Computed values

compound	system	method	remark	log10 of the uptake rate on NiAl(110) over that on SiO2 (250 °C)	log10 of the uptake rate on NiAl(110) over that on SiO2 (400 °C)	log10 of the uptake rate on NiAl(110) over that on SiO2 (550 °C)
bare NiAl(110) versus amorphous SiO2 with 4.1 OH per nm²	initial uptake of MoCl5 with no inhibitor, precursor at 10 Pa	transition-state theory on rev-vdW-DF2//r²SCAN+rVV10 (no better than guessing on published processes)	this method missed its lab check on sticking probabilities; first steps on ideal surfaces, not a film's selectivity; one patch of a glass that a learned potential made; the slab has a lower form; this approach missed its lab check on selectivity; uptake on NiAl(110) may be too high; uptake on SiO2 may be too low	2.0	2.5	2.8